First-principles data

compound & symmetry & theory & remark & result \\
\hline
V$_{6}$Ga$_{2}$Al & P$\bar{1}$ & r²SCAN & metallic, and in good metals electrons carry most of the heat & ratio of bulk modulus to shear modulus 2.23; compressional wave velocity 6.52 km/s; transverse elastic wave velocity v$_{t}$ 3.45 km/s; mean sound velocity v$_{m}$ 3.86 km/s; Debye temperature θ$_{D}$ 480 K; κ$_{L}$,min 1.3 W/(m K) \\
Au$_{2}$ZnSn & Pmmn & r²SCAN & - & Fermi-level DOS including spin-orbit effects 0.33 per eV per atom \\